First-principles data

MgMnTeO₆ (space group P-31c) by r2SCAN+U → O c-axis RMS displacement at 298 K 0.074 Å, u_rms of O perpendicular to c at 298 K 0.070 Å
Ta₂O₅ (space group Cm), hole-type charge carriers by HSE06 + spin-orbit coupling → Seebeck coefficient at room temperature and a carrier concentration of 1e+18 cm⁻³ 703 μV K⁻¹, Seebeck coefficient at room temperature and a carrier concentration of 1e+19 cm⁻³ 505 μV K⁻¹, Seebeck coefficient at room temperature and a carrier concentration of 1e+20 cm⁻³ 310 μV K⁻¹, Seebeck coefficient at room temperature and a carrier concentration of 1e+21 cm⁻³ 136 μV K⁻¹
Ca₂MnN₃ (space group C2/c) by DFT (r2SCAN) → isochoric specific heat capacity (298 K) 0.654 kJ/(kg K)
Ca4MgSi2N6 (space group Fddd) by DFT (r2SCAN) → vibrational Helmholtz energy A_vib at 50 K 75 meV atom⁻¹, vibrational Helmholtz energy A_vib at 100 K 74 meV atom⁻¹, vibrational Helmholtz energy A_vib at 200 K 66 meV atom⁻¹, vibrational Helmholtz energy A_vib at 298 K 51 meV atom⁻¹, vibrational Helmholtz energy A_vib at 600 K -28 meV atom⁻¹, vibrational Helmholtz energy A_vib at 1000 K -188 meV atom⁻¹
LaF3 (space group P63cm) by DFT (r2SCAN) (remark: signs depend on the cell's orientation) → SHG coefficient d31 -0.05 pm/V, SHG coefficient d33 0.05 pm/V
monoclinic Li₂SnO₃ (space group C2/c) by DFT (r2SCAN) → nearest-neighbour bond length d(Sn–O) 2.07 Å, nearest-neighbour bond length d(Li–O) 2.11 Å
SrB₄O₆F₂ (space group P-1), n-type conduction by HSE06 + spin-orbit coupling → maximum power factor per unit relaxation time (PF/τ) at room temperature 3.4 ×10¹⁰ W/(m K² s), maximum power factor per unit relaxation time (PF/τ) at 600 K 9.4 ×10¹⁰ W/(m K² s), maximum power factor per unit relaxation time (PF/τ) at 900 K 17 ×10¹⁰ W/(m K² s)
TlCuAsO₄ (space group C2/c), at 300 K by DFT (r2SCAN) → lattice thermal conductivity along the a axis 1.1 W/m-K, κ_lat (b axis) 1.4 W/m-K, κL along c 0.61 W/m-K
Cs₃As₂Cl₉ (space group P-3m1) by r2SCAN+rVV10 → largest electro-optic tensor element rij 0.00 pm/V, maximum electro-optic figure of merit n³r 0.00 pm/V, maximum electro-optic figure of merit n³r/ε (ε along the field) 0.00 pm/V
Cs₂Li₂ThTe₄ (space group C2/m) by r2SCAN+rVV10 → rms vibrational amplitude of Cs in the a direction at 298 K 0.154 Å, Cs rms displacement from equilibrium along b, ⟨u_b²⟩^(1/2), at 298 K 0.156 Å, Cs c-axis RMS displacement at 298 K 0.149 Å, rms vibrational amplitude of Li in the a direction at 298 K 0.143 Å, Li rms displacement from equilibrium along b, ⟨u_b²⟩^(1/2), at 298 K 0.143 Å, Li c-axis RMS displacement at 298 K 0.168 Å
ScPd₆Sb (space group P4/mmm) by DFT (r2SCAN) → temperature coefficient of resistance (TCR) at room temperature 0.35 % per K, 77 K resistivity 7.3 μΩ-cm, lowest 8 nm nanowire resistivity among the three axes at room temperature 57 μΩ-cm, electronic mean free path λ at room temperature weighted by contribution to the current 7.8 nm, transport relaxation time τtr (Drude model, 300 K) 13 fs, electronic thermal conductivity from the Wiedemann–Franz law at room temperature 21 W/m-K
half-Heusler TiRhSb, at 600 K by DFT (r2SCAN) → frequency ω at which the normalized cumulative κL of 100 nm grains reaches 50% 86 cm^-1, frequency ω at which the normalized cumulative κL of 100 nm grains reaches 90% 178 cm^-1
Pt₆Si₅ (space group P2₁/m), at 600 K by DFT (r2SCAN) (remark: metallic, and in good metals electrons carry most of the heat; by PBEsol, their part is 17 W/(m K) at 300 K; the lattice part leaves out scattering by electrons, so may be too high) → phononic part of the thermal conductivity 1.1 W/m-K, lattice thermal conductivity κ_pure of isotopically pure material 1.1 W/m-K, lattice thermal conductivity κL for 100 nm grains 0.97 W/m-K, thermal diffusivity of the lattice 0.43 mm²/s, ρc_v 2.64 MJ/(m³ K), heat-capacity-weighted anharmonic phonon linewidth as a percentage of frequency 7.6
Ag₂TaSbO₆ (space group Fm-3m) by DFT (r2SCAN) (remark: has imaginary modes; without LO-TO splitting) → highest Γ-point phonon frequency 931 cm^-1
delafossite AgFeO₂ (space group R-3m) by r2SCAN+U → Ag RMS displacement per axis at 0 K 0.041 Å, Fe RMS displacement per axis at 0 K 0.040 Å, O RMS displacement per axis at 0 K 0.053 Å
Mg₂ZnTeO₆ (space group R3), at 300 K by DFT (r2SCAN) → phononic part of the thermal conductivity 7.1 W/m-K, lattice thermal conductivity κ_pure of isotopically pure material 7.2 W/m-K, lattice thermal conductivity κL for 100 nm grains 4.2 W/m-K, thermal diffusivity of the lattice 2.5 mm²/s, ρc_v 2.86 MJ/(m³ K), heat-capacity-weighted anharmonic phonon linewidth as a percentage of frequency 1.6